Calculated properties

Ru2B3(10-12) [P63/mmc]/TaO2(110) [P42/mnm] junction
functional: r2SCAN+rVV10
work of separation: 2.64 J/m²
minimum interfacial distance: 2.01 Å

Pm-3m ScPt3(100) on C2/c Cu6Sn5(110)
functional: r2SCAN+rVV10
work of separation: 3.37 J/m²
minimum interfacial distance: 2.51 Å
contact potential difference Φ(film) − Φ(substrate): 0.91 eV